{"formula": "substrate-free TiO₂ film (tetragonal rutile, P42/mnm) with (101) orientation and 5 layers of cations", "case": "adsorbate-free", "xc": "r2SCAN+rVV10", "remark": "not checked against measurements", "mean surface M–(μ_2-O) bond distance [Å]": 1.84, "avg. Bader charge of surface O (CN = 2) [e]": -1.10, "mean surface M–(μ_3-O) bond distance [Å]": 2.01, "avg. Bader charge of surface O (CN = 3) [e]": -1.22}